compound	case	theory	remark	result
amorphous In-Ga-Zn oxide (In:Ga:Zn = 4:1:1)	O atom (bonded to 2 In, 1 Ga and 1 Zn; 3.44 Å from the defect) at interstitial H (charge -1; as H on metal; nearest metals In at 1.8 Å, Zn at 2.0 Å, In at 2.6 Å, Ga at 3.0 Å and Ga at 3.2 Å)	LAK on r2SCAN geometries	such values missed their lab check; a learned potential made the glass; usually not the lowest form at this charge	electric quadrupole coupling constant C_Q of the O-17 nucleus 3.56 MHz
amorphous oxide with a metal composition of In:Ga:Zn = 1:3:6	O atom (bonded to 1 In, 1 Ga and 1 Zn; 4.00 Å from the defect) at an O vacancy holding two H (charge 0; as two H on metals; the missing O was bonded to 1 Ga and 3 Zn; nearest metals Ga at 1.6 Å, Zn at 2.1 Å, Zn at 2.2 Å, Zn at 2.7 Å and Zn at 3.4 Å)	DFT (r2SCAN)	such values missed their lab check; a learned potential made the glass	electric quadrupole coupling constant C_Q of the O-17 nucleus 4.02 MHz; asymmetry parameter of the nuclear quadrupole interaction 0.02
amorphous Ga-Zn oxide (Ga:Zn = 2:1)	O atom (bonded to 3 Ga; 2.57 Å from the defect) at interstitial H (charge -1; as H on metal; nearest metals Ga at 1.6 Å, Ga at 2.0 Å, Ga at 2.5 Å, Ga at 3.1 Å and Zn at 3.4 Å)	HSE06 on r2SCAN geometries	such values missed their lab check; a learned potential made the glass; usually not the lowest form at this charge	electric quadrupole coupling constant C_Q of the O-17 nucleus 6.00 MHz
amorphous indium gallium oxide with an atomic In:Ga ratio of 3:1	O atom (bonded to 3 In and 1 Ga at 1.89 to 2.36 Å), no defects, quench #8	r2SCAN with semicore states	such values missed their lab check; a learned potential made the glass	electric quadrupole coupling constant C_Q of the O-17 nucleus -2.16 MHz
amorphous gallium zinc oxide with an atomic Ga:Zn ratio of 1:1	O atom (bonded to 2 Ga and 1 Zn at 1.80 to 1.95 Å), no defects, quench #3	LAK on r2SCAN geometries	such values missed their lab check; a learned potential made the glass	electric quadrupole coupling constant C_Q of the O-17 nucleus 4.77 MHz
amorphous oxide with a metal composition of In:Ga:Zn = 1:2:1	O atom (bonded to 2 In and 2 Ga at 1.97 to 2.46 Å), no defects, quench #7	r2SCAN with semicore states	such values missed their lab check; a learned potential made the glass	electric quadrupole coupling constant C_Q of the O-17 nucleus -2.02 MHz
amorphous In-Ga-Zn oxide (In:Ga:Zn = 2:1:3)	O atom (bonded to 2 In and 2 Zn; 3.43 Å from the defect) at an O vacancy (charge 0; the missing O was bonded to 3 In and 1 Zn; nearest metals Zn at 1.9 Å, In at 1.9 Å, In at 2.1 Å, In at 2.3 Å and Ga at 3.3 Å)	LAK on r2SCAN geometries	such values missed their lab check; a learned potential made the glass	electric quadrupole coupling constant C_Q of the O-17 nucleus 3.49 MHz
amorphous In-Ga-Zn oxide (In:Ga:Zn = 2:3:1)	O atom (bonded to 1 In, 1 Ga and 1 Zn; 3.51 Å from the defect) at interstitial H (charge -1; as H on metal; nearest metals Ga at 1.7 Å, Zn at 1.8 Å, Ga at 2.7 Å, Ga at 3.1 Å and In at 3.2 Å)	DFT (r2SCAN)	such values missed their lab check; a learned potential made the glass; usually not the lowest form at this charge	electric quadrupole coupling constant C_Q of the O-17 nucleus 6.26 MHz; asymmetry parameter of the nuclear quadrupole interaction 0.51
amorphous indium gallium oxide with an atomic In:Ga ratio of 1:2	O atom (bonded to 2 In and 1 Ga; 2.41 Å from the defect) at an O vacancy with one H 2.7 Å away (charge -1; as H on metal; the missing O was bonded to 1 In and 2 Ga; the metals nearest to the vacant site are Ga at 0.8 Å, In at 2.3 Å, Ga at 2.8 Å, Ga at 3.2 Å and Ga at 3.5 Å)	HSE06 on r2SCAN geometries	such values missed their lab check; a learned potential made the glass; metals trap two of the electrons, and in HSE06 such forms are almost never as stable as charge +1	electric quadrupole coupling constant C_Q of the O-17 nucleus -3.77 MHz
amorphous oxide with a metal composition of In:Ga:Zn = 2:1:1	O atom (bonded to 4 In; 3.72 Å from the defect) at interstitial H (charge +1; as a hydroxyl; nearest metals Zn at 2.5 Å, In at 2.5 Å, Ga at 2.7 Å, In at 2.7 Å and In at 2.9 Å)	LAK on r2SCAN geometries	such values missed their lab check; a learned potential made the glass; includes a lasting rearrangement of the glass	electric quadrupole coupling constant C_Q of the O-17 nucleus -3.17 MHz
low-density non-crystalline InGaZnO4 (mass density 4.75 g/cm³)	O atom (bonded to 3 In; 3.02 Å from the defect) at an O vacancy holding two H (charge 0; as two H on metals; the missing O was bonded to 2 In, 1 Ga and 1 Zn; nearest metals In at 2.0 Å, Ga at 2.3 Å, Zn at 2.6 Å, In at 2.6 Å and Zn at 3.5 Å)	HSE06 on r2SCAN geometries	such values missed their lab check; a learned potential made the glass; includes a lasting rearrangement of the glass	electric quadrupole coupling constant C_Q of the O-17 nucleus 5.71 MHz
amorphous Ga-Zn oxide (Ga:Zn = 1:5)	O atom (bonded to 1 Ga and 3 Zn; 2.58 Å from the defect) at an O vacancy holding two H (charge 0; as two H on metals; the missing O was bonded to 4 Zn; nearest metals Zn at 2.0 Å, Zn at 2.1 Å, Zn at 2.4 Å, Zn at 2.8 Å and Zn at 2.9 Å)	LAK on r2SCAN geometries	such values missed their lab check; a learned potential made the glass; includes a lasting rearrangement of the glass	electric quadrupole coupling constant C_Q of the O-17 nucleus 2.70 MHz
amorphous indium zinc oxide with an atomic In:Zn ratio of 1:5	O atom (bonded to 1 In and 3 Zn at 1.94 to 2.23 Å), no defects, quench #3	LAK on r2SCAN geometries	such values missed their lab check; a learned potential made the glass	electric quadrupole coupling constant C_Q of the O-17 nucleus -2.33 MHz
amorphous indium zinc oxide with an atomic In:Zn ratio of 1:3	O atom (bonded to 1 In and 3 Zn; 1.96 Å from the defect) at two interstitial H from a split H2 (charge 0; as one H on metal and a hydroxyl; the metals nearest to either H are Zn at 1.6 Å, Zn at 1.7 Å, Zn at 2.5 Å, Zn at 2.5 Å and In at 2.7 Å)	HSE06 on r2SCAN geometries	such values missed their lab check; a learned potential made the glass; includes a lasting rearrangement of the glass	electric quadrupole coupling constant C_Q of the O-17 nucleus 4.85 MHz
amorphous gallium zinc oxide with an atomic Ga:Zn ratio of 5:1	O atom (bonded to 3 Ga; 3.43 Å from the defect) at interstitial H (charge +1; as a hydroxyl; nearest metals Ga at 2.4 Å, Ga at 2.4 Å, Ga at 2.8 Å, Zn at 2.9 Å and Ga at 3.0 Å)	LAK on r2SCAN geometries	such values missed their lab check; a learned potential made the glass	electric quadrupole coupling constant C_Q of the O-17 nucleus 5.92 MHz
amorphous In-Ga-Zn oxide (In:Ga:Zn = 1:4:1)	O atom (bonded to 3 Ga; 2.98 Å from the defect) at an O vacancy (charge 0; the missing O was bonded to 3 Ga; nearest metals Ga at 1.5 Å, Ga at 1.7 Å, Ga at 2.5 Å, Ga at 3.3 Å and Ga at 3.5 Å)	DFT (r2SCAN)	such values missed their lab check; a learned potential made the glass	electric quadrupole coupling constant C_Q of the O-17 nucleus 4.73 MHz; asymmetry parameter of the nuclear quadrupole interaction 0.45
amorphous gallium zinc oxide with an atomic Ga:Zn ratio of 1:2	O atom (bonded to 1 Ga and 2 Zn at 1.84 to 2.12 Å), no defects, quench #4	r2SCAN with semicore states	such values missed their lab check; a learned potential made the glass	electric quadrupole coupling constant C_Q of the O-17 nucleus 3.22 MHz
amorphous oxide with a metal composition of In:Ga:Zn = 1:1:4	O atom (bonded to 1 Ga and 3 Zn; 2.76 Å from the defect) at an O vacancy (charge +2; the missing O was bonded to 1 Ga and 2 Zn; nearest metals Zn at 2.1 Å, Zn at 2.3 Å, Ga at 2.9 Å, Zn at 3.1 Å and Zn at 3.2 Å)	HSE06 on r2SCAN geometries	such values missed their lab check; a learned potential made the glass	electric quadrupole coupling constant C_Q of the O-17 nucleus 3.93 MHz
amorphous indium zinc oxide with an atomic In:Zn ratio of 2:1	O atom (bonded to 3 In; 3.58 Å from the defect) at an O vacancy (charge +2; the missing O was bonded to 3 In and 1 Zn; nearest metals In at 2.0 Å, Zn at 2.4 Å, In at 2.5 Å, In at 2.6 Å and Zn at 3.2 Å)	HSE06 on r2SCAN geometries	such values missed their lab check; a learned potential made the glass	electric quadrupole coupling constant C_Q of the O-17 nucleus 5.91 MHz
amorphous oxide with a metal composition of In:Ga:Zn = 3:1:2	O atom (bonded to 1 In and 2 Ga; 2.56 Å from the defect) at an O vacancy (charge +2; the missing O was bonded to 4 In; nearest metals In at 2.3 Å, In at 2.4 Å, In at 2.5 Å, In at 2.6 Å and Ga at 3.5 Å)	HSE06 on r2SCAN geometries	such values missed their lab check; a learned potential made the glass	electric quadrupole coupling constant C_Q of the O-17 nucleus 6.16 MHz
amorphous oxide with a metal composition of In:Ga:Zn = 1:1:2	O atom (bonded to 4 Zn at 1.90 to 2.02 Å), no defects, quench #8	r2SCAN with semicore states	such values missed their lab check; a learned potential made the glass	electric quadrupole coupling constant C_Q of the O-17 nucleus 3.16 MHz
amorphous In-Ga-Zn oxide (In:Ga:Zn = 3:2:1)	O atom (bonded to 2 In, 1 Ga and 1 Zn; 3.20 Å from the defect) at an O vacancy with one H 3.5 Å away (charge -1; as H on metal; the missing O was bonded to 1 Ga and 3 Zn; the metals nearest to the vacant site are Zn at 1.5 Å, Ga at 1.7 Å, Zn at 2.0 Å, In at 3.3 Å and Ga at 3.5 Å)	LAK on r2SCAN geometries	such values missed their lab check; a learned potential made the glass; metals trap two of the electrons, and in HSE06 such forms are almost never as stable as charge +1	electric quadrupole coupling constant C_Q of the O-17 nucleus -2.09 MHz
amorphous oxide with a metal composition of In:Ga:Zn = 3:1:1	O atom (bonded to 2 In and 2 Zn at 1.98 to 2.18 Å), no defects, quench #8	r2SCAN with semicore states	such values missed their lab check; a learned potential made the glass	electric quadrupole coupling constant C_Q of the O-17 nucleus 1.85 MHz
amorphous indium zinc oxide with an atomic In:Zn ratio of 1:2	O atom (bonded to 4 Zn at 1.93 to 2.02 Å), no defects, quench #3	LAK on r2SCAN geometries	such values missed their lab check; a learned potential made the glass	electric quadrupole coupling constant C_Q of the O-17 nucleus 1.85 MHz
amorphous oxide with a metal composition of In:Ga:Zn = 2:1:2	O atom (of a hydroxyl; neighbours Zn at 2.02 Å (which has 5 O), In at 2.33 Å (5 O), In at 2.33 Å (5 O); H at 0.991 Å; 0.99 Å from the defect) at interstitial H (charge -1; as a hydroxyl; nearest metals Zn at 2.5 Å, In at 2.7 Å, In at 2.8 Å, In at 3.0 Å and Zn at 3.1 Å)	DFT (r2SCAN)	such values missed their lab check; a learned potential made the glass; metals trap two of the electrons, and in HSE06 such forms are almost never as stable as charge +1; includes a lasting rearrangement of the glass	electric quadrupole coupling constant C_Q of the O-17 nucleus -4.86 MHz; asymmetry parameter of the nuclear quadrupole interaction 0.51
amorphous oxide with a metal composition of In:Ga:Zn = 5:1:3	O atom (bonded to 3 In and 1 Zn; 2.55 Å from the defect) at an O vacancy (charge 0; the missing O was bonded to 3 In and 1 Zn; nearest metals Zn at 1.7 Å, In at 2.0 Å, In at 2.2 Å, In at 2.8 Å and Zn at 3.0 Å)	HSE06 on r2SCAN geometries	such values missed their lab check; a learned potential made the glass; it may ionize in a larger cell	electric quadrupole coupling constant C_Q of the O-17 nucleus 3.78 MHz
amorphous indium gallium oxide with an atomic In:Ga ratio of 2:1	O atom (bonded to 3 In and 1 Ga at 1.94 to 2.34 Å), no defects, quench #8	r2SCAN with semicore states	such values missed their lab check; a learned potential made the glass	electric quadrupole coupling constant C_Q of the O-17 nucleus -2.51 MHz
amorphous oxide with a metal composition of In:Ga:Zn = 4:2:3	O atom (bonded to 3 In; 2.43 Å from the defect) at an O vacancy with one H 2.8 Å away (charge -1; as H on metal; the missing O was bonded to 3 In; the metals nearest to the vacant site are In at 1.9 Å, In at 2.0 Å, In at 2.5 Å, In at 3.1 Å and In at 3.2 Å)	LAK on r2SCAN geometries	such values missed their lab check; a learned potential made the glass; metals trap two of the electrons, and in HSE06 such forms are almost never as stable as charge +1	electric quadrupole coupling constant C_Q of the O-17 nucleus 5.48 MHz
amorphous indium gallium oxide with an atomic In:Ga ratio of 1:5	O atom (bonded to 1 In and 2 Ga at 1.91 to 2.16 Å), no defects, quench #8	r2SCAN with semicore states	such values missed their lab check; a learned potential made the glass	electric quadrupole coupling constant C_Q of the O-17 nucleus 5.34 MHz
amorphous indium zinc oxide with an atomic In:Zn ratio of 5:1	O atom (bonded to 3 In; 3.46 Å from the defect) at an O vacancy holding one H (charge -1; as H on metal; the missing O was bonded to 3 In; nearest metals In at 1.7 Å, In at 1.9 Å, In at 2.3 Å, Zn at 3.0 Å and In at 3.8 Å)	LAK on r2SCAN geometries	such values missed their lab check; a learned potential made the glass; it may ionize in a larger cell; metals trap two of the electrons, and in HSE06 such forms are almost never as stable as charge +1	electric quadrupole coupling constant C_Q of the O-17 nucleus 4.74 MHz
amorphous indium gallium oxide with an atomic In:Ga ratio of 1:1	O atom (bonded to 1 In and 2 Ga at 1.84 to 2.18 Å), no defects, quench #5	LAK on r2SCAN geometries	such values missed their lab check; a learned potential made the glass	electric quadrupole coupling constant C_Q of the O-17 nucleus 4.77 MHz
amorphous In2O3	O atom (bonded to 3 In; 3.36 Å from the defect) at an O vacancy holding two H (charge +2; as one H on metal and a hydroxyl; the missing O was bonded to 3 In; nearest metals In at 2.2 Å, In at 2.3 Å, In at 2.4 Å, In at 3.2 Å and In at 3.2 Å)	LAK on r2SCAN geometries	such values missed their lab check; a learned potential made the glass	electric quadrupole coupling constant C_Q of the O-17 nucleus 3.91 MHz